Simulation summary

Task: estimate the r2SCAN+rVV10 result for a metal-ferroelectric-metal stack of (111)-oriented Pca2_1 HfO₂ and Pt(111) electrodes at zero bias (6 cation planes thick, fcc Pt strained to fit the film, abrupt single-domain model, polarization counted from cubic fluorite, planes counted from the interface that the polarization points away from) (remark: not checked against measurements; an electrode reconstructed).
Answer: density of states at the Fermi level in cation plane 1 0.026 per eV per cation, density of states at the Fermi level in cation plane 2 0.0015 per eV per cation, density of states at the Fermi level in cation plane 3 8e-05 per eV per cation, density of states at the Fermi level in cation plane 4 0.00015 per eV per cation, density of states at the Fermi level in cation plane 5 0.0026 per eV per cation and density of states at the Fermi level in cation plane 6 0.036 per eV per cation

Task: estimate the r2SCAN+rVV10 result for a shorted capacitor of polar (Pca21) Hf0.5Zr0.5O2 (001) between Mo(110) electrodes (8 cation planes thick, ordered alloy, at +1% biaxial strain, bcc Mo strained to fit the film, abrupt single-domain model, polarization counted from cubic fluorite, planes counted from the interface that the polarization points away from) (remark: not checked against measurements).
Answer: density of states at the Fermi level in cation plane 1 0.098 per eV per cation, density of states at the Fermi level in cation plane 2 0.0061 per eV per cation, density of states at the Fermi level in cation plane 3 0.00035 per eV per cation, density of states at the Fermi level in cation plane 4 3.3e-05 per eV per cation, density of states at the Fermi level in cation plane 5 7.6e-05 per eV per cation and density of states at the Fermi level in cation plane 6 0.0011 per eV per cation

Q: What does r2SCAN+rVV10 give for a shorted capacitor of polar (Pca21) Hf0.5Zr0.5O2 (111) between Ru(0001) electrodes (6 cation planes thick, ordered alloy, hcp Ru strained to fit the film, abrupt single-domain model, polarization counted from cubic fluorite, polarized from bottom to top, with one added H atom in the bottom electrode, one per 45 Å², neutral cell, planes counted from the interface that the polarization points away from) (remark: not checked against measurements)?
A: The density of states at the Fermi level in cation plane 1 is 0.071 per eV per cation, the density of states at the Fermi level in cation plane 2 is 0.0042 per eV per cation, the density of states at the Fermi level in cation plane 3 is 0.00021 per eV per cation, the density of states at the Fermi level in cation plane 4 is 0.00035 per eV per cation, the density of states at the Fermi level in cation plane 5 is 0.0063 per eV per cation and the density of states at the Fermi level in cation plane 6 is 0.12 per eV per cation.

Task: estimate the r2SCAN+rVV10 result for a shorted capacitor of tetragonal (P4mm) BaTiO3 (001) between Pt(001) electrodes (17 cation planes thick, ending in TiO2, at -2% biaxial strain, fcc Pt strained to fit the film, abrupt single-domain model, planes counted from the interface that the polarization points away from) (remark: not checked against measurements).
Answer: density of states at the Fermi level in cation plane 1 0.097 per eV per cation, density of states at the Fermi level in cation plane 2 0.0076 per eV per cation, density of states at the Fermi level in cation plane 3 0.0053 per eV per cation, density of states at the Fermi level in cation plane 4 0.00014 per eV per cation, density of states at the Fermi level in cation plane 5 0.00026 per eV per cation and density of states at the Fermi level in cation plane 6 4.2e-06 per eV per cation

Task: estimate the r2SCAN+rVV10 result for a wurtzite Ga₀.₆₇Sc₀.₃₃N(0001) film sandwiched between Ta-terminated TaN(111) electrodes under short-circuit conditions (8 cation planes thick, ordered alloy with zigzag chains of the rarer cation, rock-salt TaN strained to fit the film, single domain, planes counted from the interface that the polarization points away from) (remark: not checked against measurements; the electrode is strained by up to 6.5%; an interface reacted).
Answer: density of states at the Fermi level in cation plane 1 0.069 per eV per cation, density of states at the Fermi level in cation plane 2 0.0042 per eV per cation, density of states at the Fermi level in cation plane 3 0.00038 per eV per cation, density of states at the Fermi level in cation plane 4 0.00024 per eV per cation, density of states at the Fermi level in cation plane 5 0.0012 per eV per cation and density of states at the Fermi level in cation plane 6 0.010 per eV per cation

Q: What does r2SCAN+rVV10 give for a short-circuited Pt(111)/wurtzite Al₀.₆₇Sc₀.₃₃N(0001)/Pt(111) capacitor (8 cation planes thick, ordered alloy with zigzag chains of the rarer cation, fcc Pt strained to fit the film, abrupt single-domain model, with 1/3 N added for each outermost cation at its top interface, polarized toward the top interface, planes counted from the interface that the polarization points away from) (remark: not checked against measurements)?
A: The density of states at the Fermi level in cation plane 1 is 0.021 per eV per cation, the density of states at the Fermi level in cation plane 2 is 0.0031 per eV per cation, the density of states at the Fermi level in cation plane 3 is 0.00037 per eV per cation, the density of states at the Fermi level in cation plane 4 is 8.3e-05 per eV per cation, the density of states at the Fermi level in cation plane 5 is 9.7e-05 per eV per cation and the density of states at the Fermi level in cation plane 6 is 0.00034 per eV per cation.

Q: What does r2SCAN+rVV10 give for the short-circuited Ni(110)/Pca2_1-Hf₀.₅Zr₀.₅O₂(001)/Ni(110) heterostructure (abrupt monodomain MFM stack, ordered alloy of 8 cation layers, fcc Ni strained to the ferroelectric's lattice, P with respect to cubic fluorite, layers numbered from tail to head of P) (remark: not checked against measurements)?
A: The density of states at the Fermi level in cation plane 1 is 0.030 per eV per cation, the density of states at the Fermi level in cation plane 2 is 0.0016 per eV per cation, the density of states at the Fermi level in cation plane 3 is 0.00011 per eV per cation, the density of states at the Fermi level in cation plane 4 is 9.8e-06 per eV per cation, the density of states at the Fermi level in cation plane 5 is 2.8e-05 per eV per cation and the density of states at the Fermi level in cation plane 6 is 0.00037 per eV per cation.

Q: What does r2SCAN+rVV10 give for a short-circuited Nb(110)/wurtzite AlN(0001)/Nb(110) capacitor (8 cation planes thick, bcc Nb strained to fit the film, abrupt single-domain model, planes counted from the interface that the polarization points away from) (remark: not checked against measurements)?
A: The density of states at the Fermi level in cation plane 1 is 0.012 per eV per cation, the density of states at the Fermi level in cation plane 2 is 0.00079 per eV per cation, the density of states at the Fermi level in cation plane 3 is 9e-05 per eV per cation, the density of states at the Fermi level in cation plane 4 is 1.6e-05 per eV per cation, the density of states at the Fermi level in cation plane 5 is 6.5e-05 per eV per cation and the density of states at the Fermi level in cation plane 6 is 0.00049 per eV per cation.